Computed values

Calculations on Ga2In2SSe3 [Pm] with HSE06+D3 yield a distance from sulfur to the closest atom in its first coordination shell of 2.375 angstrom and a d_max from S to its first coordination shell of 2.553 angstrom.
Calculations on SnS [P2_1/m] with HSE06 hybrid DFT yield a distance from sulfur to the closest atom in its first coordination shell of 2.623 angstrom and a d_max from S to its first coordination shell of 3.289 angstrom.